First-principles data

Task: estimate the r²SCAN+rVV10 result for antipolar Pbca-Hf0.5Zr0.5O2 with 3.12% of the host cations replaced by strontium and 1.56% of the oxygen sites left vacant to compensate (film constrained in plane to the (111) net of the polar phase, biaxially strained by +2%, own lowest-energy orientation, alloy modeled by one Zr16Hf15SrO63 SQS).
Answer: effective CN of Sr 6.6, mean bond length of strontium atoms 2.489 angstrom, effective CN of Hf 6.6, mean bond length of hafnium atoms 2.140 angstrom, effective CN of Zr 6.6 and mean bond length of zirconium atoms 2.159 angstrom

Q: What does r2SCAN give for Ga vacancy near the interface of coherently strained Al0.5Ga0.5N on GaN(0001) (4.2 Å into the GaN from interface 2, the N face, (000-1), of GaN against Al0.5Ga0.5N, at a site bonded to 4 N, Fermi level at the VBM of GaN, against α-Ga) (remark: one site in one model; not checked against measurements)?
A: The ΔH_f (q = 0) is 7.45 eV, the ΔH_f (q = -1) is 8.38 eV, the ΔH_f (q = -2) is 9.73 eV and the ΔH_f (q = -3) is 11.50 eV.

Task: estimate the harmonic transition-state theory on r²SCAN+rVV10//rev-vdW-DF2 result for the reaction Si2H6* → 2 SiH3* on Ni/Si-terminated NiSi(111) precovered with 0.6 iPr-dad per nm² (1.54 nm² cell, iPr-dad: 1,4-diisopropyl-1,4-diazabutadiene) (remark: the same calculation in rev-vdW-DF2 missed its lab check on clean surfaces' barriers).
Answer: base-10 logarithm of the per-site reverse rate constant in s⁻¹ at 300 °C and unit coverages -5.6 and log10(reaction probability per collision from the gas) at 300 °C, site blocking by the layer ignored -2.8

Task: estimate the HSE06 ΔSCF on r²SCAN geometries result for the titanium–strontium complex (Ti(Hf)–Sr(Hf)) in monoclinic HfO2 (charge -2, atom: Ti with 6 O at 1.77 to 2.19 Å, part of the defect) (remark: such values missed their lab check, which had only other elements).
Answer: Ti 2p binding energy minus that of titanium substituting for hafnium in charge state 0 -0.65 eV

Task: estimate the r2SCAN result for cleavage along a (111) plane doped with Te at Ir sites in cubic Ir (space group Fm-3m) (Te areal density 3.91 nm⁻², i.e. 1 per 4 in-plane primitive cells, uncharged cell, interlayer spacing 2.22 Å at the cut).
Answer: rigid-body separation energy E_sep at a crack opening of 0.25 Å 0.403 J/m2, rigid-body separation energy E_sep at a crack opening of 0.45 Å 0.987 J/m2, rigid-body separation energy E_sep at a crack opening of 0.65 Å 1.574 J/m2, rigid-body separation energy E_sep at a crack opening of 0.9 Å 2.196 J/m2, rigid-body separation energy E_sep at a crack opening of 1.4 Å 3.004 J/m2 and rigid-body separation energy E_sep at a crack opening of 2.2 Å 3.527 J/m2

Q: What does r²SCAN + transition-state theory give for H_i defect in amorphous In-Si-Zn oxide, cation ratio In:Si:Zn = 3:1:2 (145-atom supercell, sample 4) (remark: a learned potential made the glass; the activation energy is too high, to judge by measurements on In-Ga-Zn oxides)?
A: The diffusion activation energy of the defect (charge state +1, 100–400 °C) is 1.16 eV and the base-10 logarithm of the diffusivity prefactor D_0 in cm²/s in the +1 charge state, 100–400 °C is -1.4.

Q: What does TASK on r²SCAN geometries give for 3C-SiC:Mn (F-43m, [Mn] = 1.5×10²¹ cm⁻³, 3.12% of Si sites) (periodic neutral impurities, r2SCAN lattice of the undoped host, spin-orbit coupling neglected) (remark: not checked against measurements)?
A: The CB group velocity divided by that of the pristine host, corrected for supercell folding and taken at the level one electron per impurity atom would reach is 0.90, the spectral weight retained by the unfolded CB at the energy that one electron per dopant would fill it to is 84 %, the Mn character of the conduction band at the Fermi level corresponding to one electron per dopant is 15 % and the host CB weight on the substitution site before doping (at E_F for one electron per dopant) is 2.3 %.

Task: estimate the LDA result for tetragonal HfO2:Sc,V (P42/nmc, 6.25% Sc and 6.25% V relative to all cations) (unstressed, disorder represented by a single Hf28Sc2V2O64 quasirandom cell) (remark: the same calculation in r2SCAN+rVV10 missed its lab check; the tetragonal cell is distorted, and is tetragonal only on average; the cell is held, and may deform if free).
Answer: mean static relative permittivity at constant strain 59.5, lowest principal static κ at fixed strain 22.3, intermediate principal static dielectric constant at constant strain 41.9 and largest principal static relative permittivity ε^S 114.3

Q: What does HISS + one-dimensional multiphonon theory with HSE06 coupling give for a substitutional chlorine impurity at the oxygen site (Cl(O)) in monoclinic ZrO2 (O site type: 3 × Zr at mean 2.09 Å, spin polarization 0 μB at q = +1 and 1 μB at q = 0) (remark: from an extrapolated curve; near or past the s-wave limit, so it only shows fast capture; such values missed their lab check badly, and real capture can be far faster)?
A: The σ_n(T = 300 K) for direct multiphonon capture of an electron at a defect of charge +1 is 7.7e-13 cm².

Task: estimate the r2SCAN result for a Zn atom (with a share of the trapped electrons; neighbours O at 2.00, 2.01 and 2.08 Å; nearest metal Zn at 2.39 Å; 2.55 Å from the defect) at interstitial H (charge -1; as a hydroxyl; nearest metals Ga at 2.4 Å, Zn at 2.5 Å, Zn at 3.1 Å, Ga at 3.1 Å and Zn at 3.2 Å) in amorphous Ga-Zn oxide (Ga:Zn = 2:1) (remark: not checked against measurements; a learned potential made the glass; it may ionize in a larger cell; metals trap two of the electrons; without the cell's charged background, about 0.2 eV higher per unit of positive charge; with the core hole its sign may differ).
Answer: ΔE_B(Zn 1s, initial state) with respect to the pristine-film Zn average 0.07 eV and initial-state contribution to the Zn 1s binding energy shift, referenced to the same atom with no defect present -0.36 eV

Task: estimate the optB86b-vdW on r²SCAN geometries result for V on Ta's site in TiTaN2 (space group I41/amd) (an ordered alloy).
Answer: μ(V) 0 μ_B

Task: estimate the rev-vdW-DF2 result for the reaction MoCp2Cl2* → Mo(cyclo[CCHCHCHCH])CpCl2* + H* on Mo(110) precovered with 9.1 NH per nm² (supercell area of 1.75 nm²) (remark: the layer has a lower arrangement that the search missed; the layer rearranges into a higher form than its reference, and a lower one may exist; the barrier may be too low, as DFT didn't follow the whole path).
Answer: C-H bond length in the transition state (breaking bond) 1.36 angstrom, modulus of the imaginary harmonic frequency of the transition structure on a rigid slab 365 cm-1, net charge on the adsorbate at the saddle point (Bader partitioning) -1.98 e and ΔE_ZPE‡ for the forward reaction -0.17 eV

Task: estimate the HSE06 result for H interstitial near the Si3N4–Si(111) interface (2.4 Å within the Si at interface 1, 1 Si bonding partners in the +1 state and 1 Si in the -1 state, E_F = VBM(Si), H2 molecule as reference) (remark: one site in one model; not checked against measurements).
Answer: ΔH_f (q = +1) -0.32 eV, ΔH_f (q = 0) 1.34 eV and ΔH_f (q = -1) 2.26 eV

Q: What does HSE06 + one-dimensional multiphonon theory give for the vacancy–arsenic complex (V(Ge)–As(Ge)) in α-Ge (net magnetization 1 μB (q = -2), 0 μB (q = -3)) (remark: less sure for a partly filled level; other routes probably dominate; such values missed their lab check badly, and real capture can be far faster)?
A: The σ_n(T = 300 K) for direct multiphonon capture of an electron at a defect of charge -2 is 1.1e-17 cm², the σ_n(T = 150 K) for direct multiphonon capture of an electron at a defect of charge -2 is 8.4e-19 cm², the σ_n(T = 450 K) for direct multiphonon capture of an electron at a defect of charge -2 is 3e-17 cm², the electron trapping coefficient at room temperature via direct multiphonon emission, trap charge state -2 prior to capture is 2.8e-10 cm³/s and the thermal activation energy of σ_n near 300 K, electron capture at q = -2 is 0.08 eV.

Task: estimate the RPBE//rev-vdW-DF2 result for C adatom on Si/Ti-terminated Ti5Si3(0001) (remark: the same calculation in rev-vdW-DF2 missed its lab check; the program warned about an electronic state; an adsorbed atom has sunk below the surface).
Answer: formation energy referenced to gas-phase CH4 and H2 -0.78 eV

Q: What does r²SCAN+rVV10 give for the band of the Si-O stretch of O bonded to Hf and Si (mixed with the bend of OH bonded to Hf and Si; the higher in wavenumber of 2 such; one mode per cell) at the reacting site after the step O-H* + O-Hf(OH)3* → (O)2Hf(OH)2* + H2O (earlier: HfCl4 binds at O-H and loses Cl as HCl, then H2O replaces the grafted group's Cl with OH, releasing HCl (three times)) on amorphous SiO2 with 4.1 OH per nm² (1.5 nm² cell) (remark: one small patch, and a learned potential made the glass; the product may have lower forms)?
A: The average length of the bonds undergoing the stretching vibration is 1.603 angstrom, the k_∥ (Cartesian, interatomic, along the bond) is 27.7 eV/Å² and the weight of the assigned motion in the band is 40 %.